DFT results

| Formula | Space group | Case | Functional | Result |
|---|---|---|---|---|
| Ni3In2S2 | R-3m | Ga substituting for In (6-fold site), 1 in 8 | DFT-r2SCAN | density of states within about 0.4 eV of the Fermi energy 0.425 states/eV per atom |
| PdPtSi2 | Pmn21, #31 | Au on the Pd site, substitution level 1/8 | DFT-PBE | density of states within about 0.4 eV of the Fermi energy 0.295 states/eV per atom |
| AlIn6 | C2/m, #12 | neutral vacant Al site, supercell size: 35 atoms | DFT (LDA) | density of states within about 0.4 eV of the Fermi energy 0.466 states/eV per atom |
| Ti2AlN | Cmcm | neutral N vacancy, under -0.5% of biaxial strain in the (10-10) plane (on the ordered crystal's own axes), 32-atom cell | DFT-PBEsol | density of states within about 0.4 eV of the Fermi energy 0.541 states/eV per atom |
| NiSi2 | Fm-3m | neutral Si interstitial, 24-atom cell | DFT-PBEsol | density of states within about 0.4 eV of the Fermi energy 0.335 states/eV per atom |
| CGe2Si3 | P3m1, #156 | neutral C antisite on the Ge site (site 1 of 2), supercell size: 24 atoms | RPBE | density of states within about 0.4 eV of the Fermi energy 0.125 states/eV per atom |
| MoN2W | P3m1, #156 | - | DFT-PBEsol | density of states within about 0.4 eV of the Fermi energy 0.402 states/eV per atom |
| MoSe2Te2Ti | P3m1, #156 | neutral Te antisite on the Se site (next to 3 Mo), supercell size: 24 atoms | DFT (LDA) | density of states within about 0.4 eV of the Fermi energy 0.468 states/eV per atom |
| D023 Al3Zr | - | neutral C in an interstitial position, supercell size: 40 atoms | DFT-PBEsol | density of states within about 0.4 eV of the Fermi energy 0.283 states/eV per atom |
| HfSi4Ti | Amm2, #38 | - | vdW-DF | density of states within about 0.4 eV of the Fermi energy 0.274 states/eV per atom |
| BiRbTl2 | I4/mmm, #139 | biaxially strained by -0.8% in the (001) plane | DFT-PBE | density of states within about 0.4 eV of the Fermi energy 0.233 states/eV per atom |
| CoGeTi | P31m, #157 | neutral B in an interstitial position, supercell size: 27 atoms | DFT-r2SCAN | density of states within about 0.4 eV of the Fermi energy 0.603 states/eV per atom; spin polarisation of the electronic states near the Fermi level -1.67 %; total magnetization of the cell 8.228 Bohr magnetons; largest local spin magnetic moment μ_spin 1.133 Bohr magnetons |
| Fe6PtPd | P4/mmm | Ru substituting for Fe (next to 8 Fe and 4 Pt), 4.17% Ru | DFT-PBE | density of states within about 0.4 eV of the Fermi energy 1.050 states/eV per atom; spin polarisation of the electronic states near the Fermi level -45.57 %; total magnetization of the cell 64.3 Bohr magnetons; largest local spin magnetic moment μ_spin 2.798 Bohr magnetons |
| CGe2Si | P-4m2, #115 | Sb on the Si site, substitution level 1/8 | DFT-PBEsol | density of states within about 0.4 eV of the Fermi energy 0.137 states/eV per atom |
| N5Ti2VZr2 | Imm2, #44 | - | DFT-PBE | density of states within about 0.4 eV of the Fermi energy 0.482 states/eV per atom; spin polarisation of the electronic states near the Fermi level 13.76 %; largest local spin magnetic moment μ_spin 1.088 Bohr magnetons |
| NbMoB4 | P6/mmm | neutral Mo vacancy, 24-atom cell | DFT-PBE | density of states within about 0.4 eV of the Fermi energy 0.322 states/eV per atom |